DFT results

O<sub>11</sub>Te<sub>4</sub>Y<sub>2</sub> (C2/c), gap: HSE06, wavelength: 589, thickness: 500
functional: r2SCAN with independent particles and HSE06's gap, at long wavelengths
static refractive index in the independent-particle approximation: 2.05
zero-frequency birefringence at the independent-particle level: 0.231

magnesium zinc sulfide (MgZn<sub>2</sub>S<sub>3</sub>) (Cmc2<sub>1</sub>), gap: G0W0, wavelength: 589, thickness: 500
functional: r2SCAN+rVV10 with independent particles and G0W0's gap, at long wavelengths
static refractive index in the independent-particle approximation: 2.12
zero-frequency birefringence at the independent-particle level: 0.015

hexagonal Bi2Ge2Te5 (P-3m1), gap: HSE06, wavelength: 193, thickness: 500
functional: r2SCAN+D4 with independent particles and HSE06's gap, at long wavelengths
static refractive index in the independent-particle approximation: 5.65
zero-frequency birefringence at the independent-particle level: 0.259

NiO<sub>10</sub>S<sub>2</sub>V<sub>2</sub> (P-1), gap: own, wavelength: 564, thickness: 200
functional: r2SCAN+U with independent particles and r2SCAN+U's gap, at long wavelengths
static refractive index in the independent-particle approximation: 2.37
zero-frequency birefringence at the independent-particle level: 0.335

CuGaSTe (Cc), gap: own, wavelength: 1000, thickness: 500
functional: r2SCAN with independent particles and HSEsol's gap, at long wavelengths
static refractive index in the independent-particle approximation: 2.913
zero-frequency birefringence at the independent-particle level: 0.006

epsilon-Ag<sub>2</sub>O<sub>11</sub>V<sub>4</sub>, gap: HSE06, wavelength: 589, thickness: 500
functional: r2SCAN+D4 with independent particles and HSE06's gap, at long wavelengths
static refractive index in the independent-particle approximation: 2.51
zero-frequency birefringence at the independent-particle level: 0.111

FeAlTiO5 (Cmc21), gap: HSE06, wavelength: 589, thickness: 500
functional: r2SCAN+U with independent particles and HSE06's gap, at long wavelengths
static refractive index in the independent-particle approximation: 2.07
zero-frequency birefringence at the independent-particle level: 0.089

wurtzite-kesterite Ag<sub>2</sub>S<sub>4</sub>SiZn, gap: HSE06, wavelength: 589, thickness: 500
functional: r2SCAN+rVV10 with independent particles and HSE06's gap, at long wavelengths
static refractive index in the independent-particle approximation: 2.38
zero-frequency birefringence at the independent-particle level: 0.051